Calculations on CuHgPuO5 in C2/c with DFT (r2SCAN) yield a density of states effective mass for electrons of 2.8 m_0, an effective density of states at the conduction band edge at 300 K of 1.2e+20 cm⁻³, an energy separation to the next conduction band of the same spin of 0.11 eV, an absolute energy difference between the majority- and minority-spin conduction band edges of 1.11 eV, a m_h* of 3.7 m_0 and a hole density-of-states effective mass of 4.1 m_0.
Calculations on TlCuThTe₃ in Cmcm, no. 63 with r2SCAN+rVV10 yield a density of states effective mass for electrons of 1.6 m_0, an effective density of states at the conduction band edge at 300 K of 4.9e+19 cm⁻³, an energy offset of the second conduction band from the first of 0.00 eV, a m_h* of 0.90 m_0, a hole density-of-states effective mass of 2.8 m_0 and a N_V (300 K) of 1.2e+20 cm⁻³.
Calculations on Mn6O11F in Cm with r2SCAN+U yield a density of states effective mass for electrons of 0.92 m_0, an effective density of states at the conduction band edge at 300 K of 2.2e+19 cm⁻³, an energy separation to the next conduction band of the same spin of 0.41 eV, an absolute energy difference between the majority- and minority-spin conduction band edges of 0.14 eV, a m_h* of 1.3 m_0 and a hole density-of-states effective mass of 1.5 m_0.
With DFT (r2SCAN), we obtain for RbAlW₂O₈ in P3̄m1, no. 164 a density of states effective mass for electrons of 12 m_0, an effective density of states at the conduction band edge at 300 K of 1e+21 cm⁻³, an energy offset of the second conduction band from the first of 0.00 eV, a m_h* of 3.0 m_0, a hole density-of-states effective mass of 9.1 m_0 and a N_V (300 K) of 6.9e+20 cm⁻³.
Calculations on RbAuTe in Pmma with r2SCAN+rVV10 yield a density of states effective mass for electrons of 0.58 m_0, an effective density of states at the conduction band edge at 300 K of 1.1e+19 cm⁻³, an energy offset of the second conduction band from the first of 0.99 eV, a m_h* of 0.62 m_0, a hole density-of-states effective mass of 0.75 m_0 and a N_V (300 K) of 1.6e+19 cm⁻³.
With DFT (r2SCAN), we obtain for Na₄CeHo₃S₈ in R3̄m, no. 166 a density of states effective mass for electrons of 0.79 m_0, an effective density of states at the conduction band edge at 300 K of 1.8e+19 cm⁻³, an energy separation to the next conduction band of the same spin of 0.00 eV, an absolute energy difference between the majority- and minority-spin conduction band edges of 0.05 eV, a hole density-of-states effective mass of 19 m_0 and a N_V (300 K) of 2e+21 cm⁻³.
Calculations on Cs₂NiF₅ in P4/mmm, no. 123 with r2SCAN+U yield a density of states effective mass for electrons of 16 m_0, an effective density of states at the conduction band edge at 300 K of 1.6e+21 cm⁻³, an energy separation to the next conduction band of the same spin of 1.47 eV, a m_h* of 1.9 m_0, a hole density-of-states effective mass of 10 m_0 and a N_V (300 K) of 8e+20 cm⁻³.
Calculations on Rb3Ge2TaO8 in P-3m1 with DFT (r2SCAN) yield a density of states effective mass for electrons of 1.7 m_0, an effective density of states at the conduction band edge at 300 K of 5.6e+19 cm⁻³, an energy offset of the second conduction band from the first of 0.51 eV, a m_h* of 4.0 m_0, a hole density-of-states effective mass of 4.8 m_0 and a N_V (300 K) of 2.6e+20 cm⁻³.
Calculations on Li₆Ni₂O₇ in P1̄, no. 2 with r2SCAN+U yield a density of states effective mass for electrons of 4.8 m_0, an effective density of states at the conduction band edge at 300 K of 2.6e+20 cm⁻³, an energy offset of the second conduction band from the first of 0.51 eV, a m_h* of 3.0 m_0, a hole density-of-states effective mass of 5.7 m_0 and a N_V (300 K) of 3.4e+20 cm⁻³.
With DFT (r2SCAN), we obtain for BaCd(CO3)2 in R-3 a density of states effective mass for electrons of 1.7 m_0, an effective density of states at the conduction band edge at 300 K of 5.6e+19 cm⁻³, an energy offset of the second conduction band from the first of 1.11 eV, a m_h* of 4.2 m_0, a hole density-of-states effective mass of 8.0 m_0 and a N_V (300 K) of 5.7e+20 cm⁻³.
With DFT (r2SCAN), we obtain for KIn₃Cr₂O₈(OH)₆ in R3̄m, no. 166 a density of states effective mass for electrons of 14 m_0, an effective density of states at the conduction band edge at 300 K of 1.3e+21 cm⁻³, an energy offset of the second conduction band from the first of 0.00 eV, a m_h* of 1.2 m_0, a hole density-of-states effective mass of 2.1 m_0 and a N_V (300 K) of 7.7e+19 cm⁻³.
With DFT (r2SCAN), we obtain for PbMg(BO₃)₂ in R3̄, no. 148 a density of states effective mass for electrons of 1.1 m_0, an effective density of states at the conduction band edge at 300 K of 2.9e+19 cm⁻³, an energy offset of the second conduction band from the first of 4.86 eV, a m_h* of 3.6 m_0, a hole density-of-states effective mass of 18 m_0 and a N_V (300 K) of 2e+21 cm⁻³.
Calculations on Rb₂ZrTeS₂ in Cmcm, no. 63 with r2SCAN+rVV10 yield a density of states effective mass for electrons of 1.4 m_0, an effective density of states at the conduction band edge at 300 K of 4.3e+19 cm⁻³, an energy offset of the second conduction band from the first of 0.68 eV, a m_h* of 0.95 m_0, a hole density-of-states effective mass of 1.5 m_0 and a N_V (300 K) of 4.6e+19 cm⁻³.
With DFT (r2SCAN), we obtain for BaIrO5 in P-1 a density of states effective mass for electrons of 3.2 m_0, an effective density of states at the conduction band edge at 300 K of 1.4e+20 cm⁻³, an energy separation to the next conduction band of the same spin of 0.03 eV, a m_h* of 1.6 m_0, a hole density-of-states effective mass of 4.1 m_0 and a N_V (300 K) of 2.1e+20 cm⁻³.
With DFT (r2SCAN), we obtain for melilite-type Ca₂MgGe₂O₇ a density of states effective mass for electrons of 0.45 m_0, an effective density of states at the conduction band edge at 300 K of 7.5e+18 cm⁻³, an energy offset of the second conduction band from the first of 1.84 eV, a m_h* of 8.7 m_0, a hole density-of-states effective mass of 17 m_0 and a N_V (300 K) of 1.8e+21 cm⁻³.
Calculations on Na₂BaAs₄ in C2/c, no. 15 with r2SCAN+rVV10 yield a density of states effective mass for electrons of 0.98 m_0, an effective density of states at the conduction band edge at 300 K of 2.4e+19 cm⁻³, an energy offset of the second conduction band from the first of 0.33 eV, a m_h* of 0.39 m_0, a hole density-of-states effective mass of 0.76 m_0 and a N_V (300 K) of 1.7e+19 cm⁻³.
Calculations on Cs₃Sr₂Br₄Cl₃ in Imm2, no. 44 with r2SCAN+rVV10 yield a density of states effective mass for electrons of 0.41 m_0, an effective density of states at the conduction band edge at 300 K of 6.5e+18 cm⁻³, an energy offset of the second conduction band from the first of 0.51 eV, a m_h* of 8.3 m_0, a hole density-of-states effective mass of 9.9 m_0 and a N_V (300 K) of 7.8e+20 cm⁻³.
With DFT (r2SCAN), we obtain for LiAgS in Cmme, no. 67 a density of states effective mass for electrons of 0.60 m_0, an effective density of states at the conduction band edge at 300 K of 1.2e+19 cm⁻³, an energy offset of the second conduction band from the first of 0.36 eV, a m_h* of 0.54 m_0, a hole density-of-states effective mass of 0.55 m_0 and a N_V (300 K) of 1e+19 cm⁻³.
With DFT (r2SCAN), we obtain for PuB₄O₈ in C2/c, no. 15 a density of states effective mass for electrons of 13 m_0, an effective density of states at the conduction band edge at 300 K of 1.2e+21 cm⁻³, an energy separation to the next conduction band of the same spin of 0.00 eV, an absolute energy difference between the majority- and minority-spin conduction band edges of 1.05 eV, a m_h* of 7.9 m_0 and a hole density-of-states effective mass of 8.8 m_0.
Calculations on Cr₃V(PO₄)₆ in P1, no. 1 with r2SCAN+U yield a density of states effective mass for electrons of 5.3 m_0, an effective density of states at the conduction band edge at 300 K of 3.1e+20 cm⁻³, an energy separation to the next conduction band of the same spin of 0.02 eV, an absolute energy difference between the majority- and minority-spin conduction band edges of 1.44 eV, a m_h* of 5.8 m_0 and a hole density-of-states effective mass of 3.9 m_0.
Calculations on SrSc₂(SeO₃)₄ in P1̄, no. 2 with DFT (r2SCAN) yield a density of states effective mass for electrons of 5.5 m_0, an effective density of states at the conduction band edge at 300 K of 3.2e+20 cm⁻³, an energy offset of the second conduction band from the first of 0.12 eV, a m_h* of 2.6 m_0, a hole density-of-states effective mass of 3.0 m_0 and a N_V (300 K) of 1.3e+20 cm⁻³.
With DFT (r2SCAN), we obtain for KH₄C₂PO₆ in P2₁, no. 4 a density of states effective mass for electrons of 11 m_0, an effective density of states at the conduction band edge at 300 K of 9.7e+20 cm⁻³, an energy offset of the second conduction band from the first of 0.00 eV, a m_h* of 16 m_0, a hole density-of-states effective mass of 13 m_0 and a N_V (300 K) of 1.1e+21 cm⁻³.
Calculations on LiBaPO₄ in P6₃, no. 173 with DFT (r2SCAN) yield a density of states effective mass for electrons of 0.58 m_0, an effective density of states at the conduction band edge at 300 K of 1.1e+19 cm⁻³, an energy offset of the second conduction band from the first of 1.01 eV, a m_h* of 7.3 m_0, a hole density-of-states effective mass of 16 m_0 and a N_V (300 K) of 1.6e+21 cm⁻³.
With DFT (r2SCAN), we obtain for Cd2OS in Pnma a density of states effective mass for electrons of 0.13 m_0, an effective density of states at the conduction band edge at 300 K of 1.2e+18 cm⁻³, an energy offset of the second conduction band from the first of 1.67 eV, a m_h* of 0.74 m_0, a hole density-of-states effective mass of 3.6 m_0 and a N_V (300 K) of 1.7e+20 cm⁻³.
With r2SCAN+rVV10, we obtain for K₂HfTeSe₂ in Cmcm, no. 63 a density of states effective mass for electrons of 1.1 m_0, an effective density of states at the conduction band edge at 300 K of 2.9e+19 cm⁻³, an energy offset of the second conduction band from the first of 0.82 eV, a m_h* of 0.73 m_0, a hole density-of-states effective mass of 1.0 m_0 and a N_V (300 K) of 2.5e+19 cm⁻³.
Calculations on Ba₃CaTc₂O₉ in P3̄m1, no. 164 with DFT (r2SCAN) yield a density of states effective mass for electrons of 5.0 m_0, an effective density of states at the conduction band edge at 300 K of 2.8e+20 cm⁻³, an energy separation to the next conduction band of the same spin of 0.03 eV, a m_h* of 2.9 m_0, a hole density-of-states effective mass of 7.5 m_0 and a N_V (300 K) of 5.1e+20 cm⁻³.
With r2SCAN+U, we obtain for kutnohorite CaMn(CO₃)₂ a density of states effective mass for electrons of 1.8 m_0, an effective density of states at the conduction band edge at 300 K of 6.1e+19 cm⁻³, an energy separation to the next conduction band of the same spin of 0.24 eV, a m_h* of 15 m_0, a hole density-of-states effective mass of 16 m_0 and a N_V (300 K) of 1.7e+21 cm⁻³.
Calculations on RbBaPuO₄ in I4mm, no. 107 with DFT (r2SCAN) yield a density of states effective mass for electrons of 13 m_0, an effective density of states at the conduction band edge at 300 K of 1.2e+21 cm⁻³, an energy separation to the next conduction band of the same spin of 0.17 eV, a m_h* of 4.4 m_0, a hole density-of-states effective mass of 5.5 m_0 and a N_V (300 K) of 3.2e+20 cm⁻³.
Calculations on C₁₅H₁₄ClN₅O₄ in C2/c, no. 15 with r2SCAN+rVV10 yield a density of states effective mass for electrons of 6.7 m_0, an effective density of states at the conduction band edge at 300 K of 4.3e+20 cm⁻³, an energy offset of the second conduction band from the first of 0.10 eV, a m_h* of 23 m_0, a hole density-of-states effective mass of 14 m_0 and a N_V (300 K) of 1.3e+21 cm⁻³.
With r2SCAN+rVV10, we obtain for PuTeCl in P2₁/m, no. 11 a density of states effective mass for electrons of 19 m_0, an effective density of states at the conduction band edge at 300 K of 2.1e+21 cm⁻³, an energy separation to the next conduction band of the same spin of 0.01 eV, a m_h* of 1.7 m_0, a hole density-of-states effective mass of 2.7 m_0 and a N_V (300 K) of 1.1e+20 cm⁻³.
With DFT (r2SCAN), we obtain for Gd₃InO₆ in R3̄, no. 148 a density of states effective mass for electrons of 0.49 m_0, an effective density of states at the conduction band edge at 300 K of 8.7e+18 cm⁻³, an energy separation to the next conduction band of the same spin of 1.00 eV, a m_h* of 4.2 m_0, a hole density-of-states effective mass of 8.7 m_0 and a N_V (300 K) of 6.4e+20 cm⁻³.
Calculations on C₈H₁₀Br₃Cu₂NO₂ in P1̄, no. 2 with r2SCAN+rVV10 yield a density of states effective mass for electrons of 9.4 m_0, an effective density of states at the conduction band edge at 300 K of 7.3e+20 cm⁻³, an energy offset of the second conduction band from the first of 0.09 eV, a m_h* of 4.8 m_0, a hole density-of-states effective mass of 7.7 m_0 and a N_V (300 K) of 5.4e+20 cm⁻³.